Relaxed structures from a DFT study of the recoil ejection of F from the surface of α-cristobalite SiO2(101) with 4.9 single silanols per nm², then modified (added HF: 0.6 per nm²)

They can include metastable forms, forms that only their symmetry keeps from distorting, and reference structures, such as a clean host or a free molecule. Many lattices were held, and may come from another functional. Learned potentials proposed many of the starting structures, and made any amorphous part.

A slab (1 F, 17 H, 64 O and 32 Si atoms), relaxed in r2SCAN with the first 40 atoms held:
114
Lattice="12.8567 0 0 -2.0524 12.6918 0 0 0 23.5" pbc="T T F"
H 7.08 2.814 2
H 3.353 5.987 2
H -0.375 9.16 2
H 8.755 12.333 2
H 1.73 0.184 2.474
H 10.859 3.357 2.474
H 7.132 6.53 2.474
H 3.405 9.703 2.474
O 5.86 1.102 3.332
O 2.133 4.275 3.332
O 11.262 7.448 3.332
O 7.535 10.621 3.332
Si 6.589 2.542 3.355
Si 2.862 5.715 3.355
Si -0.866 8.888 3.355
Si 8.264 12.061 3.355
Si 2.254 0.295 3.843
O 9.267 0.518 3.773
Si 11.383 3.467 3.843
O 5.539 3.691 3.773
Si 7.656 6.64 3.843
O 1.812 6.864 3.773
Si 3.929 9.813 3.843
O 10.941 10.037 3.773
O 0 2.816 3.898
O 9.129 5.989 3.898
O 5.402 9.162 3.898
O 1.675 12.335 3.898
Si 5.232 0.017 4.345
O 2.383 1.84 4.29
Si 1.505 3.19 4.345
O 11.512 5.013 4.29
Si 10.634 6.363 4.345
O 7.785 8.186 4.29
Si 6.907 9.536 4.345
O 4.058 11.358 4.29
O 7.806 2.577 4.414
O 4.078 5.75 4.414
O 0.351 8.923 4.414
O 9.481 12.096 4.414
Si 9.105 1.719 4.858
O 10.406 2.675 4.858
Si 5.377 4.891 4.855
O 6.676 5.851 4.862
Si 1.645 8.065 4.851
O 2.955 9.012 4.864
Si 10.785 11.239 4.856
O -0.775 12.198 4.859
O 5.26 0.649 5.827
O 1.538 3.823 5.827
O 10.634 6.996 5.832
O 6.885 10.124 5.851
O 1.411 7.502 6.347
O 8.935 1.16 6.364
O 5.202 4.328 6.362
O 10.646 10.673 6.365
O 0.09 2.153 7.24
Si 4.63 0.39 7.285
Si 0.879 3.565 7.271
O 9.185 5.351 7.271
Si 9.996 6.752 7.291
Si 6.295 9.959 7.342
O 1.847 11.636 7.275
O 5.5 8.545 7.452
O 3.575 1.565 7.63
O -0.14 4.763 7.623
O 8.998 7.958 7.688
O 5.302 11.173 7.693
Si 9.42 1.371 7.9
Si 5.671 4.488 7.905
Si 1.915 7.659 7.875
Si -1.719 10.887 7.898
O 3.385 6.999 8.011
O 10.888 0.752 8.143
O 7.147 3.899 8.152
O -0.246 10.293 8.166
O 9.545 2.94 8.265
O 5.769 6.053 8.318
O 2.09 9.205 8.301
O -1.633 12.451 8.278
O 5.789 0.456 8.405
Si 12.431 1.126 8.389
O 2.039 3.567 8.398
Si 8.687 4.297 8.404
O 11.171 6.744 8.401
Si 4.892 7.39 8.386
O 7.514 9.998 8.402
Si 1.31 10.616 8.422
Si 3.349 2.696 8.769
O 4.624 3.689 8.838
Si -0.376 5.875 8.776
O 0.894 6.876 8.85
Si 8.816 9.127 8.795
O 10.097 10.101 8.848
Si 5.055 12.309 8.838
O 8.378 0.618 8.872
O -0.207 1.82 9.851
O 8.885 4.969 9.876
F 4.93 7.91 9.895
O 1.566 11.287 9.884
H 0.692 1.77 10.213
O 3 2 10.198
H 9.783 4.949 10.241
O -0.711 5.151 10.194
H 2.48 11.283 10.214
H -0.402 4.245 10.328
O 8.536 8.515 10.279
O 4.706 11.666 10.27
H 3.404 1.147 10.409
H 8.635 7.565 10.424
H 5.337 11.055 10.74
H 7.064 9.565 11.194
H 5.63 9.074 11.328
O 6.188 9.844 11.512
